First-principles data

According to HSE06, chalcopyrite CuGaS2 (space group I-42d, no. 122) has a ΔEf of -0.73 eV per atom.

According to r2SCAN, ZrCl4 (space group P2/c) has a ΔEf of -2.10 eV per atom. As measured, it has a formation enthalpy of -231.9 kcal/mol (298 K).